Formula & Space group & Case & Method & Remark & Result \\
\hline
HfRh$_{4}$Zn$_{2}$Al & P4/mmm, tetragonal & Ag on the Rh site ($\mathrm{Ag_{Rh}}$), 1 in 16 & r2SCAN & - & lattice constant a 4.284 Å; lattice constant c 6.220 Å; mean distance from the doped site to its 14 nearest neighbours 2.851 Å; change in volume per atom 0.870 % \\
Pt$_{8}$Ge & I4/mmm, tetragonal & (100) slab, 16.5 Å film & SCAN+rVV10 & - & work function 5.27 eV \\
BaGa$_{4}$O$_{7}$ & Pmn2$_{1}$, orthorhombic & Pb on the Ga site ($\mathrm{Pb_{Ga}}$) (site 2 of 2), 1 in 16 & r2SCAN & - & substitution energy 3.79 eV \\
Cd$_{3}$Hg$_{3}$Zn$_{2}$Se$_{8}$ & Cmm2, orthorhombic & neutral Zn-site vacancy ($\mathrm{V_{Zn}}$) (site 1 of 2), 32-atom cell & HSE06 & - & theoretical widest gap near the Fermi level 1.072 eV; theoretical gap between filled and empty levels 0.000 eV \\
Nb$_{2}$W$_{3}$Mo$_{4}$ & P-3m1, trigonal & (11-20) slab, 6.7 Å film & r²SCAN+SOC & - & density of states within about 0.2 eV of the Fermi level 0.879 states/eV per atom \\
Y3Sc2AlN6 & C2/m & neutral N vacancy (site 1 of 2), 36-atom cell, from the pure elements & HSE06 & doubtful: it includes the strain energy of another functional's geometry & formation energy 3.45 eV \\
ordered Mg$_{0.5}$Zn$_{0.5}$Te & Pna2$_{1}$, orthorhombic & (010) slab, 8.9 Å film & r²SCAN+D3(BJ)-ATM & - & ionization potential 5.89 eV \\
Mg2Pd9Au & P4/mmm & - & r2SCAN & - & lattice constant a 3.940 Å; lattice constant c 11.81 Å \\